Compound, Space group, Theory, Result
ZrW, "Imma, #74", r2SCAN, magnetic moment 0.00 μB/atom
La₃Mg₃PdGe₂, "P6̄2m, #189", r2SCAN, formation energy from the elements -0.76 eV per atom